HfO2(-111) (monoclinic, fluorinated, F coverage 18.3 nm⁻²), surface Hf atom (bonded to 3 O and 4 F, and to O of the adsorbate; 2.1 Å below the adsorbate-free surface's top heavy atom) beside intact adsorbed H2O2, coverage 0.76 per nm² | HSE06 ΔSCF on r2SCAN+rVV10 geometries (remark: its lab check passed, but had no case like this; the surface is metastable, as it has a lower form; its calibration, in a metal, may not carry over; a bond of the surface opens; less sure for a transition metal in a compound) | Hf 4f7/2 core-level binding energy (CLBE, from the surface's pre-adsorption vacuum level, aligned to one measured peak): 24.93 eV